Computed values

monoclinic intermetallic Ba4Sr3Ca2 in C2/m, (010) facet, 10.0 Å film
functional: HSE
computed bandgap: 0.00 eV

orthorhombic Al5N2PSb2 in Imm2
functional: r²SCAN
ΔHf: -0.50 eV/atom

Sr2Ca2Zn3 in R-3m, (10-11) surface, 8.9 Å film
functional: HSE12
work function Φ: 2.79 eV

monoclinic In3Ga5Se4S4 in Pm
functional: PET-OMat-S+D3(BJ) (machine-learned potential)
remark: without LO-TO splitting
top zone-centre optical mode: 331 cm^-1